{"formula": "Pt4Cd3Al", "sg": "P4/mmm", "xc": "r²SCAN", "volume [Å^3/atom]": 16}
{"formula": "SrMgRhCu", "sg": "R3m", "xc": "r²SCAN", "ħω_p [eV]": 4.42, "root-mean-square Fermi velocity [×10⁵ m/s]": 5.89, "product of resistivity and mean free path [×10⁻¹⁶ Ω m²]": 15.2, "lowest Drude plasma frequency [eV]": 3.28, "maximum plasma frequency [eV]": 4.90, "resistivity × MFP along the best axis [×10⁻¹⁶ Ω m²]": 12.4}
{"formula": "Sc2AuAs", "sg": "Cmcm", "xc": "r²SCAN", "Sc 3d orbital occupancy per atom": 1.8, "occupied Sc 3d band centre relative to EF [eV]": -2.30, "Au 5d orbital occupancy per atom": 9.6, "occupied Au 5d band centre relative to EF [eV]": -5.13, "As 4s orbital occupancy per atom": 1.6, "occupied As 4s band centre relative to EF [eV]": -10.93}
{"formula": "CaPdIn4", "sg": "Pmma", "xc": "r²SCAN", "ε1 at 633 nm": -19, "Im(ε) at 633 nm": 29}
{"formula": "Tl3TiBr6", "sg": "P21/c", "xc": "r2SCAN+U+rVV10", "saturation magnetic polarisation Js [T]": 0.036}
{"formula": "CaBi2O5", "sg": "P21/c", "xc": "r²SCAN", "VB1–VB2 splitting [eV]": 0.00}
{"formula": "Cu2Mn3TiS8", "sg": "R-3m", "xc": "r²SCAN", "Bader partial charge averaged over Cu sites [e]": 0.63, "Bader partial charge averaged over Mn sites [e]": 1.34, "Bader partial charge averaged over Ti sites [e]": 1.85, "Bader partial charge averaged over S sites [e]": -0.89}
{"formula": "Zr2Ti3Sn4", "sg": "P21/c", "case": "119Sn Mössbauer spectrum", "xc": "r²SCAN", "average Mössbauer isomer shift (IS) referenced to CaSnO3 or SnO2 [mm/s]": 1.73}
{"formula": "Ba2Ag6Zn3", "sg": "P-62m", "xc": "r²SCAN", "interband ε2 at 0.5 eV": 76, "interband ε2 at 0.75 eV": 38, "interband ε2 at 1 eV": 29, "interband ε2 at 1.25 eV": 26, "interband ε2 at 1.5 eV": 22, "interband ε2 at 2 eV": 17}
{"formula": "Na2CrSb2S6", "sg": "C2/m", "case": "121Sb Mössbauer spectroscopy", "xc": "r²SCAN", "Sb Mössbauer shift δ (w.r.t. InSb) [mm/s]": -6.64, "e²qQ for Sb [mm/s]": -2.26, "main component Vzz of the EFG tensor at Sb [×10²¹ V/m²]": 5.15, "asymmetry parameter η of the Sb EFG tensor": 0.60}
{"formula": "C18H17ClFNOS", "sg": "P21", "xc": "r2SCAN+rVV10", "N 2p orbital occupancy per atom": 3.7, "DOS-weighted average of E − E_VBM over occupied N 2p states [eV]": -5.21, "S 3p orbital occupancy per atom": 4.0, "DOS-weighted average of E − E_VBM over occupied S 3p states [eV]": -2.56, "Cl 3p orbital occupancy per atom": 5.0, "DOS-weighted average of E − E_VBM over occupied Cl 3p states [eV]": -4.09}
{"formula": "Cu3Ga", "sg": "Imm2", "xc": "r²SCAN", "average Bader volume of Cu [Å^3]": 12.0, "average Bader volume of Ga [Å^3]": 12.9}